DFT results

We ran HSE06-D3(BJ)//r2SCAN+rVV10 on the etch step *AlF3 + HF(g) → *AlF3-F + H (on 1 O) (HF splitting its H-F bond) on fluorinated α-Al2O3(0001), with 15.3 bridging F per nm² (1.37 nm² cell) (remark: not checked against measurements; a lower path may exist; a surface atom is also pulled from its site; the reacting atom has left the lattice) and found that its reverse barrier height is 3.44 eV.

We ran harmonic transition-state theory on RPBE//rev-vdW-DF2 on the reaction CH3C(CH)N* → CH2C(CH)N* + H* on Mo(111) and found that its log10 of the forward rate constant in s⁻¹ at 200 °C is 2.5, its log10 of the forward rate constant in s⁻¹ at 300 °C is 4.3, its log10 of the forward rate constant in s⁻¹ at 400 °C is 5.5 and its log₁₀(k_−1/s⁻¹), reverse step, per site with θ = 1 for each reacting adsorbate, T = 300 °C is 6.1.

We ran scalar-relativistic r2SCAN on the isolated neutral Sb–Hg diatomic system (lowest-energy state found, classical scattering from the repulsive branch, as a function of c.m. collision energy) (remark: not checked against measurements) and found that its momentum-transfer cross section at 100 eV is 5.86 Å², its momentum-transfer cross section at 300 eV is 3.90 Å², its momentum-transfer cross section at 1000 eV is 2.26 Å² and its momentum-transfer cross section at 3000 eV is 1.27 Å².

We ran DFT (r2SCAN) on S substituting for Si at the coincidence interface of tetragonal MoSi$_2$(110) with N-terminated WC-type TaN(0001) (area per solute 0.71 nm², supercell with 4:9 surface cells, rotation angle 0.1°, in-plane strains in TaN of 2.8% and 2.5%) (remark: this method missed its lab check; an idealized interface, with no sites tried inside the TaN; the fracture surfaces are metastable) and found that its Rice-Wang change in work of separation per solute atom, solute on the MoSi$_2$ fracture surface (negative if embrittling) is -3.05 eV and its change in Griffith work of interfacial separation due to the solute, per unit area, solute on the MoSi$_2$ free surface after cleavage is -0.69 J m-2.

When a Zn atom (bonded to 3 O; to 4 O without the defect; 2.18 Å from the defect) at an O vacancy (charge 0; the missing O was bonded to 2 Ga and 1 Zn; nearest metals Ga at 1.4 Å, Ga at 1.6 Å, Zn at 2.2 Å, Ga at 3.3 Å and In at 3.3 Å) in low-density amorphous structure of InGaZnO$_4$ at 5.24 grams per cubic centimetre is calculated with HSE06 on r2SCAN geometries (remark: such values missed their lab check; a learned potential made the glass), the ⁶⁷Zn quadrupole coupling constant (C_Q) is 46.4 MHz.

We ran ωB97X-D3(BJ) on the MoCl$_5$···B(OH)(OSiH$_3$)$_2$ reactant complex leading to Mo(OB(OSiH$_3$)$_2$)Cl$_4$ and HCl in the gas phase (doublet; second reactant: a molecular model of boron's hydroxyl; surface modeled: silica) and found that its interatomic distance R(Mo-Cl) for the bond cleaved during the reaction is 2.27 Å, its Mayer bond order of the Mo–Cl bond broken in the reaction is 1.16, its interatomic distance R(H-O) for the bond cleaved during the reaction is 0.97 Å, its Mayer bond order of the H–O bond broken in the reaction is 0.87, its distance between the Mo and O atoms that become bonded in the reaction is 2.27 Å and its Mayer bond order (MBO) of the Mo–O bond created during the reaction is 0.20.

We ran DFT (r2SCAN) on an O atom (bonded to 3 In; 2.68 Å from the defect) at an O vacancy (charge +2; the missing O was bonded to 3 In; nearest metals In at 2.5 Å, In at 2.9 Å, In at 3.2 Å, In at 3.6 Å and In at 3.8 Å) in am-In$_2$O$_3$ (remark: such values missed their lab check; a learned potential made the glass; includes a lasting rearrangement of the glass) and found that its ¹⁷O quadrupole coupling constant (C_Q) is 3.88 MHz and its EFG asymmetry parameter η is 0.63.

When CH3O adsorbed on Ir(111) precovered with 13.6 F per nm² (1.03 nm² cell) is calculated with rev-vdW-DF2, the shortest O–Ir bond length between adsorbate and surface is 1.89 Å, the longest intra-adsorbate C-H bond length is 1.11 Å and the C–O bond length in the adsorbate is 1.41 Å.

We ran ωB97M-V/C-PCM//B3LYP-D4 on the aqueous cleavage of the Ge-S bond of Ge(OH)3-SGeH3 (a cluster model of sulfur-passivated germanium) by H3PO4 (3 extra explicit H2O, [etchant] = 1 M, associative pathway) (remark: this method missed its lab check) and found that its Δ‡G at 25 °C (greatest increase from the reactants or any preceding local minimum) is 84.3 kJ/mol and its log10 of the pseudo-first-order Eyring rate constant per bond in s⁻¹ at 25 °C and 1 mol/L etchant is -2.0.

When the gas-phase reaction PH2(tBu) → PH3 + Me2C=CH2 is calculated with PBE0-D3(BJ) (remark: not checked against measurements), the one-step enthalpy of the transition state relative to the reactants at 298 K is 262.6 kJ/mol and the molar entropy of activation for one step at 298 K and 1 bar is 15 J/(mol K).

When the gas-phase DEA reaction MoO$_2$Cl$_2$ + e⁻ → MoOCl$_2$ + O⁻ is calculated with r2SCAN-D4//ωB97X-D3(BJ) (remark: not checked against measurements), the 0 K thermochemical threshold energy is 4.91 eV.

When the etch step (*Si)2(*SiCl)Si• + F2(g) → (*Si)2(*SiCl)SiF + F(g) (the dangling bond taking F from F2) on Si(100)-(2×1), with one Cl on each dimer atom (1.18 nm² cell) is calculated with HSE06-D3(BJ)//r2SCAN+rVV10 (remark: this method missed its lab check on barriers; its electronic state is in doubt; no saddle was found; other bonds change too; semilocal DFT tends to lower or remove radicals' barriers), the overall energy barrier, desorption included (largest energy rise from any state to any later state) is 3.32 eV.

We ran LAK on r2SCAN geometries on an O atom (bonded to 3 In at 2.11 to 2.18 Å) in indium zinc oxide (amorphous, 5 In per 1 Zn) (melt-quench model no. 1, without defects) (remark: such values missed their lab check; a learned potential made the glass) and found that its ¹⁷O quadrupole coupling constant (C_Q) is 3.88 MHz.

When the gas-phase EI fragmentation pathway MoH$_2$F$_2$ + e⁻ → MoH$_2$F + F⁺ + 2e⁻ is calculated with ωB97M-V//ωB97X-D3(BJ) (remark: not checked against measurements; a ground state's spin is unsure), the 0 K thermochemical threshold energy is 22.79 eV.

When SiCl4 adsorbed on Si-terminated MnP-type RhSi(011) (axes b < a < c) is calculated with rev-vdW-DF2, the zero-point energy change on adsorption (ΔZPE) is 0.02 eV, the q$_{Bader}$(ads) is -0.04 e, the work function change upon adsorption at one adsorbate per 1.58 nm² is -0.11 eV and the highest harmonic wavenumber of the adsorbate is 590 1/cm.

We ran optB88-vdW//r2SCAN+rVV10 on the reaction Ru(EtCp)2 → C14H17Ru* + H* (by C-H scission; Ru(EtCp)2 = bis(ethylcyclopentadienyl)ruthenium) at a full inhibitor layer of butanethiol (bound by BuSH → C4H9S* + ½ H2; 6.1 per nm²), less one molecule per cell, on bare Cu(111) (1.48 nm² cell) (remark: not checked against measurements; an unconfirmed saddle) and found that its apparent activation energy relative to the separated reactants is 1.60 eV, its E$_a$ from the adsorbed state is 2.63 eV and its change in transition-state energy due to the inhibitor (inhibited − uninhibited, most favorable site on each) is 1.43 eV.

When an O atom (bonded to 4 Ga; 3.57 Å from the defect) at interstitial H (charge -1; as a hydroxyl; nearest metals Ga at 2.4 Å, Ga at 2.4 Å, Ga at 2.4 Å, Ga at 2.5 Å and Ga at 2.8 Å) in amorphous In-Ga-Zn oxide (In:Ga:Zn = 1:4:1) is calculated with LAK on r2SCAN geometries (remark: such values missed their lab check; a learned potential made the glass; it may ionize in a larger cell; metals trap two of the electrons, and in HSE06 such forms are almost never as stable as charge +1), the ¹⁷O quadrupole coupling constant (C_Q) is 3.49 MHz.

We ran rev-vdW-DF2 on the reaction CH2CC* → CHCC* + H* on Ni(111) (remark: this method missed its lab check) and found that its E$_a$ from the adsorbed reactant is 0.93 eV.

When Ca on Sn's site in Zn2SnO4 (P4122) is calculated with hybrid DFT (HSE06), the r$_{min}$(Ca–O), charge state q = +2 is 2.14 Å, the Ca dopant offset from the lattice site at q = +2 is 0.30 Å, the r$_{min}$(Ca–O), charge state q = +1 is 2.17 Å, the Ca dopant offset from the lattice site at q = +1 is 0.28 Å, the r$_{min}$(Ca–O), charge state q = 0 is 2.19 Å and the Ca dopant offset from the lattice site at q = 0 is 0.26 Å.

We ran DFT (r2SCAN) on C_i in bcc W at the asymmetric Σ75 GB (3 -4 0)/(2 -11 10), 52.2° (MLIP stability rank 3/135 (rank 1 most stable), solute coverage 0.66 atoms/nm²) (remark: not checked against measurements) and found that its segregation energy E$_{seg}$, referenced to the lowest-energy site in bulk W (negative means segregation is favorable) is -2.61 eV.

When fluorine substituting for nitrogen in GaN (charge q = 0, off-site relaxation of F, quasi-interstitial beside the vacant site) is calculated with DFT-PBEsol, the interatomic distance between F and the closest of the gallium atoms neighboring it or its unrelaxed position is 1.93 Å, the k$_{stretch}$(F–Ga) for the Ga closest to F among those adjacent to it or to its initial site is 6.1 eV/Å², the d(F–Ga) for the 2nd closest Ga neighboring F or its starting site is 2.03 Å, the spring constant for stretching between fluorine and the 2nd closest gallium atom adjacent to it or to its initial position is 3.2 eV/Å², the distance r(F–Ga) to the 3rd nearest of the Ga atoms adjacent to F or to its site before relaxation is 2.14 Å and the stretching constant k(F–Ga) for the 3rd nearest Ga among atoms neighboring F or its starting site is 1.9 eV/Å².

When Lu$_5$Tl$_3$ (P6$_3$/mcm) (r²SCAN geometry) is calculated with HSE06 + Boltzmann transport with a constant relaxation time (remark: the same calculation in r2SCAN missed its lab check on Hall coefficients for a constant mean free path; the mean Hall coefficient's sign depends on the scattering that is assumed), the ordinary Hall coefficient R$_0$ at 295 K in a weak field parallel to a (negative for electron-like carriers) is -10.2 ×10⁻¹⁰ m³/C, the low-field ordinary Hall coefficient R$_H$ at 295 K for B ∥ c is -1.58 ×10⁻¹⁰ m³/C and the ordinary Hall coefficient R$_0$ in the weak-field limit at 295 K, averaged over directions (negative for electron-like carriers) is -7.36 ×10⁻¹⁰ m³/C.

When the reaction [C2H3O2]* + MoOCl4 → Cl* + [C2H3O2]MoOCl3 at a full inhibitor layer of acetic acid (bound by AcOH + OH* → C2H3O2* + H2O; 3.4 per nm²) on amorphous SiO2 with 4.1 OH per nm² (1.45 nm² cell) is calculated with HSE06-D3(BJ)//r2SCAN+rVV10 (remark: not checked against measurements; an unconfirmed saddle; one patch of a glass that a learned potential made; the slab has a lower form), the apparent activation energy relative to the separated reactants is 0.88 eV and the E$_a$ from the adsorbed state is 1.92 eV.

When Na on Si's site in 4H-SiC (P63mc) (on the 2a site with 4 C neighbours at a mean 1.88 Å, in the growth that favours it most, with chemical potentials relative to the elements of 0 eV for Na and -0.59 eV for Si) is calculated with r2SCAN with HSE06 band edges (remark: not converged with the cell's size; not checked against measurements), the defect formation energy of the 0 charge state for E$_F$ at the valence band edge is 6.31 eV, the defect formation energy of the -1 charge state for E$_F$ at the valence band edge is 7.93 eV, the defect formation energy of the -2 charge state for E$_F$ at the valence band edge is 9.98 eV and the defect formation energy E^f for a mid-gap Fermi level is 6.31 eV.